According to CHGNet 0.3.0 (machine-learned potential), KBe$_{4}$As$_{3}$ (space group P4/mmm, tetragonal) has a B$_{0}$ of 36 GPa.